First-principles data

## cubic AlZnIr₂(110) in Fm3̄m, 8.5 Å thin film
optB88-vdW results
electronic DOS in a window of about ±0.2 eV centered on the Fermi energy: 0.534 states/eV per atom

## tetragonal AlIr₂TaSr in I4̄m2
mTASK results
electronic DOS in a window of about ±0.2 eV centered on the Fermi energy: 0.592 states/eV per atom

## MoPt2-type Pt₂W(010), 3.9 Å thin film
r2SCAN results
electronic DOS in a window of about ±0.2 eV centered on the Fermi energy: 1.113 states/eV per atom

## Rh2B in Pnnm
r2SCAN results
electronic DOS in a window of about ±0.2 eV centered on the Fermi energy: 0.806 states/eV per atom

## cubic W₃Ti(110) in Fm3̄m, 4.4 Å thin film
r2SCAN+SOC results
electronic DOS in a window of about ±0.2 eV centered on the Fermi energy: 1.117 states/eV per atom

## tetragonal AlCu₄Y₅(110) in P4/mmm, 4.9 Å thin film
r2SCAN results
electronic DOS in a window of about ±0.2 eV centered on the Fermi energy: 1.159 states/eV per atom

## cubic AlMn(110) in Pm3̄m, 14.4 Å thin film
HSE06 results
electronic DOS in a window of about ±0.2 eV centered on the Fermi energy: 0.308 states/eV per atom
spin polarization near the Fermi level: -42.13 %
maximum atom-resolved spin moment: 4.156 μB

## tetragonal CoLaSb₂ in P4/nmm
HSE06 results
electronic DOS in a window of about ±0.2 eV centered on the Fermi energy: 0.275 states/eV per atom
spin polarization near the Fermi level: 3.28 %
maximum atom-resolved spin moment: 1.904 μB

## rhombohedral Al₆AuLa₂Ge₄(101̄1) in R3̄m, 7.3 Å thin film
r2SCAN+SOC results
remark: doubtful
electronic DOS in a window of about ±0.2 eV centered on the Fermi energy: 0.294 states/eV per atom

## NbMoO4 in I-4m2, (100) surface, 4.0 Å film
PBEsol results
electronic DOS in a window of about ±0.2 eV centered on the Fermi energy: 0.543 states/eV per atom

## tetragonal RhLaNP(100) in P4/nmm, 7.8 Å thin film
mBEEF results
electronic DOS in a window of about ±0.2 eV centered on the Fermi energy: 0.547 states/eV per atom

## tetragonal Ag₃SiTe₄(100) in I4̄2m, 15.4 Å thin film
r2SCAN results
electronic DOS in a window of about ±0.2 eV centered on the Fermi energy: 0.401 states/eV per atom

## monoclinic Nb₃Ta₈(110) in C2/m, 13.3 Å thin film
r2SCAN results
electronic DOS in a window of about ±0.2 eV centered on the Fermi energy: 1.205 states/eV per atom

## Au4Cu in I4/m, (100) surface, 12.8 Å film
PBEsol results
electronic DOS in a window of about ±0.2 eV centered on the Fermi energy: 0.277 states/eV per atom

## tetragonal Rh₅V₄(110) in I4/mmm, 11.3 Å thin film
r2SCAN results
electronic DOS in a window of about ±0.2 eV centered on the Fermi energy: 0.931 states/eV per atom
spin polarization near the Fermi level: 51.43 %
maximum atom-resolved spin moment: 1.846 μB

## orthorhombic Sn₂Cu(001) in Pnma, 5.9 Å thin film
LDA results
electronic DOS in a window of about ±0.2 eV centered on the Fermi energy: 0.436 states/eV per atom

## cubic Ir₃Cr in Pm3̄m
r2SCAN+SOC results
electronic DOS in a window of about ±0.2 eV centered on the Fermi energy: 0.660 states/eV per atom
maximum atom-resolved spin moment: 2.388 μB
magnitude of the largest atomic orbital magnetic moment: 0.082 μB

## Sn₂Sc₆O, film, in (0001) orientation,, film thickness ~10 Å, plane indexed on the ordered lattice
MS-PBEl results
electronic DOS in a window of about ±0.2 eV centered on the Fermi energy: 1.184 states/eV per atom

## cubic AgYMg₂(110) in F4̄3m, 9.9 Å thin film
r2SCAN+D3(BJ)+SOC results
electronic DOS in a window of about ±0.2 eV centered on the Fermi energy: 0.682 states/eV per atom

## Ag7Zn2Ga2 in Imm2, (010) surface, 11.7 Å film
PBEsol results
electronic DOS in a window of about ±0.2 eV centered on the Fermi energy: 0.288 states/eV per atom

## tetragonal NaPoSe₂(101) in I4₁/amd, 16.0 Å thin film
EV93 results
remark: doubtful
electronic DOS in a window of about ±0.2 eV centered on the Fermi energy: 0.308 states/eV per atom

## monoclinic Co₂La₂Mg(010) in C2/m, 11.4 Å thin film
PBEsol results
electronic DOS in a window of about ±0.2 eV centered on the Fermi energy: 0.902 states/eV per atom

## orthorhombic GaPd₈Ge₂(001) in Immm, 5.8 Å thin film
r2SCAN results
electronic DOS in a window of about ±0.2 eV centered on the Fermi energy: 0.476 states/eV per atom

## trigonal Ga₂Rh₂Ge(101̄0) in P3̄m1, 10.7 Å thin film
AM05 results
electronic DOS in a window of about ±0.2 eV centered on the Fermi energy: 0.542 states/eV per atom

## Zr2Ti2CN3 in R3m, (11-20) surface, 6.3 Å film
r2SCAN results
electronic DOS in a window of about ±0.2 eV centered on the Fermi energy: 0.390 states/eV per atom

## Au3Cu3Ga in P63/m, (0001) surface, 6.7 Å film
PBEsol results
electronic DOS in a window of about ±0.2 eV centered on the Fermi energy: 0.419 states/eV per atom

## orthorhombic Cu₅Pd(100) in Cmmm, 3.7 Å thin film
EV93 results
electronic DOS in a window of about ±0.2 eV centered on the Fermi energy: 0.321 states/eV per atom

## MnFe2CoNi2 in P4mm, (110) surface, 3.5 Å film
PBEsol results
electronic DOS in a window of about ±0.2 eV centered on the Fermi energy: 1.230 states/eV per atom
spin polarization near the Fermi level: -54.26 %
maximum atom-resolved spin moment: 3.679 μB

## Ni6AuZn5 in P2/m, (001) surface, 6.2 Å film
HSE06 results
electronic DOS in a window of about ±0.2 eV centered on the Fermi energy: 0.323 states/eV per atom

## tetragonal ZnSr₂Ba(110) in P4/mmm, 8.4 Å thin film
HSE06 results
remark: doubtful
electronic DOS in a window of about ±0.2 eV centered on the Fermi energy: 0.939 states/eV per atom

## tetragonal CuKFCl₂ in I4/mcm
HSE06 results
electronic DOS in a window of about ±0.2 eV centered on the Fermi energy: 0.149 states/eV per atom

## TiNbCAs in P-3m1, (11-20) surface, 6.5 Å film
optB88-vdW results
electronic DOS in a window of about ±0.2 eV centered on the Fermi energy: 0.451 states/eV per atom